Calculated properties

At the LAK on r2SCAN geometries level, a Zn atom (bonded to 4 O; 2.91 Å from the defect) (the higher in coupling of 2 such) at an O vacancy holding one H (charge -1; as H on metal; the missing O was bonded to 2 In and 1 Zn; nearest metals Zn at 1.4 Å, Ga at 1.5 Å, In at 2.4 Å, Zn at 2.9 Å and Zn at 3.5 Å) in amorphous InGaZnO4 quenched at 3 K/ps (remark: such values missed their lab check; a learned potential made the glass; metals trap two of the electrons, and in HSE06 such forms are almost never as stable as charge +1) shows a ⁶⁷Zn quadrupole coupling constant (C_Q) of 28.1 MHz. At the LAK on r2SCAN geometries level, a Zn atom (bonded to 4 O; to 3 O without the defect; 2.64 Å from the defect) at an O vacancy (charge +2; the missing O was bonded to 2 In and 1 Zn; nearest metals In at 2.5 Å, In at 2.5 Å, Zn at 2.6 Å, Ga at 2.7 Å and Ga at 3.4 Å) in amorphous indium gallium zinc oxide with an atomic ratio of In:Ga:Zn = 2:1:1 (remark: such values missed their lab check; a learned potential made the glass) shows a ⁶⁷Zn quadrupole coupling constant (C_Q) of 22.9 MHz. At the r2SCAN meta-GGA level, a Zn atom (bonded to 4 O at 1.90 to 2.08 Å) in amorphous In-Zn oxide (In:Zn = 2:1) (defect-free, quenched sample 2) (remark: such values missed their lab check; a learned potential made the glass; the sign means little, as η is near 1) shows a ⁶⁷Zn quadrupole coupling constant (C_Q) of 24.2 MHz and an asymmetry parameter η of the electric field gradient tensor of 0.92. At the LAK on r2SCAN geometries level, a Zn atom (bonded to 4 O; 2.74 Å from the defect) at interstitial H (charge -1; as H on metal; nearest metals In at 1.8 Å, Zn at 2.3 Å, Zn at 2.7 Å, Zn at 2.9 Å and Zn at 3.0 Å) in non-crystalline In-Zn oxide of metal composition In:Zn = 1:1 (remark: such values missed their lab check; a learned potential made the glass; usually not the lowest form at this charge; includes a lasting rearrangement of the glass) shows a ⁶⁷Zn quadrupole coupling constant (C_Q) of 14.0 MHz.